amorphous InGaZnO₄ with a low mass density of 5.24 g cm⁻³, Ga atom (bonded to 4 O at 1.82 to 1.88 Å) (the lower in coupling of 2 such), melt-quench model no. 3, without defects; r2SCAN meta-GGA (remark: such values missed their lab check; a learned potential made the glass); NQCC C_Q for Ga-71 14.3 MHz; electric-field-gradient (EFG) asymmetry η 0.48